1. Ti2HgZnO6 [No. 146]: HSE06 (remark: doubtful: the cell and its end members may not have kept one structure) mixing enthalpy with respect to R-3 ZnTiO3 and R-3 HgTiO3 17.23 meV per atom